## Tl4I3F (Immm)
r²SCAN+rVV10 results
electron density of states mass: 0.28 m_e
effective density of conduction states at 300 K: 3.8e+18 per cm³
distance to the next conduction band: 0.69 eV
hole mass: 0.48 m_e
hole density of states mass: 0.52 m_e
effective density of valence states at 300 K: 9.4e+18 per cm³

## Sr5As2OS (P4/mmm, No. 123)
r²SCAN+rVV10 results
electron density of states mass: 0.39 m_e
effective density of conduction states at 300 K: 6.1e+18 per cm³
distance to the next conduction band: 0.38 eV
hole mass: 0.45 m_e
hole density of states mass: 1.1 m_e
effective density of valence states at 300 K: 3e+19 per cm³

## rubidium gold iodide Rb3Au2I (I4/mmm, No. 139)
r²SCAN results
electron density of states mass: 1.6 m_e
effective density of conduction states at 300 K: 5.2e+19 per cm³
distance to the next conduction band: 0.08 eV
hole mass: 2.9 m_e
hole density of states mass: 10 m_e
effective density of valence states at 300 K: 8.3e+20 per cm³

## HgCdGeO4 (Cmcm, No. 63)
r²SCAN results
electron density of states mass: 0.28 m_e
effective density of conduction states at 300 K: 3.7e+18 per cm³
distance to the next conduction band: 2.41 eV
hole mass: 2.1 m_e
hole density of states mass: 2.5 m_e
effective density of valence states at 300 K: 9.8e+19 per cm³

## strontium mercury bromide SrHgBr4 (I4_1/a, No. 88)
r²SCAN+rVV10 results
electron density of states mass: 0.37 m_e
effective density of conduction states at 300 K: 5.5e+18 per cm³
distance to the next conduction band: 1.12 eV
hole mass: 4.2 m_e
hole density of states mass: 11 m_e
effective density of valence states at 300 K: 9.6e+20 per cm³

## RbCaICl2 (P4/mmm, No. 123)
r²SCAN+rVV10 results
electron density of states mass: 0.39 m_e
effective density of conduction states at 300 K: 6e+18 per cm³
distance to the next conduction band: 0.21 eV
hole mass: 1.9 m_e
hole density of states mass: 3.6 m_e
effective density of valence states at 300 K: 1.7e+20 per cm³

## rutile hafnium(IV) oxide
r²SCAN results
electron density of states mass: 0.86 m_e
effective density of conduction states at 300 K: 2e+19 per cm³
distance to the next conduction band: 0.12 eV
hole mass: 2.1 m_e
hole density of states mass: 2.1 m_e
effective density of valence states at 300 K: 7.4e+19 per cm³

## silver magnesium gallium telluride AgMgGaTe3 (Cm, No. 8)
r²SCAN+rVV10 results
electron density of states mass: 0.29 m_e
effective density of conduction states at 300 K: 3.9e+18 per cm³
distance to the next conduction band: 1.66 eV
hole mass: 0.54 m_e
hole density of states mass: 1.5 m_e
effective density of valence states at 300 K: 4.8e+19 per cm³

## LiAgSb2Se4 (P2/m)
r²SCAN results
electron density of states mass: 0.19 m_e
effective density of conduction states at 300 K: 2.1e+18 per cm³
distance to the next conduction band: 0.59 eV
hole mass: 0.28 m_e
hole density of states mass: 0.49 m_e
effective density of valence states at 300 K: 8.6e+18 per cm³

## CoHPO4·H2O (R-3, No. 148)
r²SCAN+U results
electron density of states mass: 21 m_e
effective density of conduction states at 300 K: 2.4e+21 per cm³
distance to the next conduction band of its spin: 0.00 eV
distance to the conduction bottom of the other spin: 0.06 eV
hole mass: 13 m_e
hole density of states mass: 9.5 m_e

## Re4O9Cl8 (P-1, No. 2)
r²SCAN+rVV10 results
electron density of states mass: 12 m_e
effective density of conduction states at 300 K: 1e+21 per cm³
distance to the next conduction band: 0.08 eV
hole density of states mass: 22 m_e
effective density of valence states at 300 K: 2.5e+21 per cm³
distance to the next valence band: 1.28 eV

## strontium bismuth chromium oxide Sr2BiCrO6 (C2/m, No. 12)
r²SCAN+U results
electron density of states mass: 0.50 m_e
effective density of conduction states at 300 K: 9e+18 per cm³
distance to the next conduction band of its spin: 2.95 eV
distance to the conduction bottom of the other spin: 0.05 eV
hole mass: 2.5 m_e
hole density of states mass: 1.7 m_e

## rubidium gold gallium hydride Rb2AuGaH6 (Cm, No. 8)
r²SCAN results
electron density of states mass: 4.6 m_e
effective density of conduction states at 300 K: 2.5e+20 per cm³
distance to the next conduction band: 0.27 eV
hole mass: 1.8 m_e
hole density of states mass: 4.9 m_e
effective density of valence states at 300 K: 2.7e+20 per cm³

## lithium nickel iron oxide Li3Ni4FeO8 (P-1, No. 2)
r²SCAN+U results
electron density of states mass: 2.2 m_e
effective density of conduction states at 300 K: 7.9e+19 per cm³
distance to the next conduction band of its spin: 1.59 eV
distance to the conduction bottom of the other spin: 0.20 eV
hole mass: 1.7 m_e
hole density of states mass: 1.1 m_e

## C16H16N4O4 (P-1)
r²SCAN+rVV10 results
electron density of states mass: 4.7 m_e
effective density of conduction states at 300 K: 2.6e+20 per cm³
distance to the next conduction band: 0.83 eV
hole mass: 5.7 m_e
hole density of states mass: 7.1 m_e
effective density of valence states at 300 K: 4.7e+20 per cm³

## potassium thallium manganese chloride KTlMn2Cl6 (C2/c, No. 15)
r²SCAN+U+rVV10 results
electron density of states mass: 4.0 m_e
effective density of conduction states at 300 K: 2e+20 per cm³
distance to the next conduction band of its spin: 0.04 eV
hole mass: 14 m_e
hole density of states mass: 9.2 m_e
effective density of valence states at 300 K: 7.1e+20 per cm³

## C34H32N2S2 (P-1, No. 2)
r²SCAN+rVV10 results
electron density of states mass: 6.9 m_e
effective density of conduction states at 300 K: 4.5e+20 per cm³
distance to the next conduction band: 0.69 eV
hole mass: 2.1 m_e
hole density of states mass: 8.0 m_e
effective density of valence states at 300 K: 5.6e+20 per cm³

## MnTh2N4 (I4/mmm)
r²SCAN results
electron density of states mass: 0.39 m_e
effective density of conduction states at 300 K: 6e+18 per cm³
distance to the next conduction band of its spin: 0.75 eV
hole mass: 0.49 m_e
hole density of states mass: 2.9 m_e
effective density of valence states at 300 K: 1.2e+20 per cm³

## calcium manganese oxide CaMn4O8 (P-1, No. 2)
r²SCAN+U results
electron density of states mass: 5.5 m_e
effective density of conduction states at 300 K: 3.2e+20 per cm³
distance to the next conduction band of its spin: 0.40 eV
hole mass: 2.6 m_e
hole density of states mass: 4.1 m_e
effective density of valence states at 300 K: 2.1e+20 per cm³

## cobalt neptunium bromide Co2NpBr8 (C2/m, No. 12)
r²SCAN+U+rVV10 results
electron density of states mass: 9.6 m_e
effective density of conduction states at 300 K: 7.4e+20 per cm³
distance to the next conduction band of its spin: 0.00 eV
distance to the conduction bottom of the other spin: 0.62 eV
hole mass: 2.4 m_e
hole density of states mass: 3.7 m_e

## calcium magnesium telluride Ca3MgTe4 (P4/mmm, No. 123)
r²SCAN+rVV10 results
electron density of states mass: 0.72 m_e
effective density of conduction states at 300 K: 1.5e+19 per cm³
distance to the next conduction band: 0.07 eV
hole mass: 0.63 m_e
hole density of states mass: 0.97 m_e
effective density of valence states at 300 K: 2.4e+19 per cm³

## sodium lithium niobium bromide NaLiNbBr6 (P-31c, No. 163)
r²SCAN+rVV10 results
electron density of states mass: 3.0 m_e
effective density of conduction states at 300 K: 1.3e+20 per cm³
distance to the next conduction band of its spin: 0.00 eV
distance to the conduction bottom of the other spin: 0.47 eV
hole mass: 2.6 m_e
hole density of states mass: 1.5 m_e

## barium tellurite (P2_1/c, No. 14)
r²SCAN+rVV10 results
electron density of states mass: 6.7 m_e
effective density of conduction states at 300 K: 4.4e+20 per cm³
distance to the next conduction band: 0.08 eV
hole mass: 6.2 m_e
hole density of states mass: 13 m_e
effective density of valence states at 300 K: 1.2e+21 per cm³

## CsGa(SeO3)2 (C2/m, No. 12)
r²SCAN results
electron density of states mass: 4.3 m_e
effective density of conduction states at 300 K: 2.2e+20 per cm³
distance to the next conduction band: 0.04 eV
hole mass: 13 m_e
hole density of states mass: 9.0 m_e
effective density of valence states at 300 K: 6.8e+20 per cm³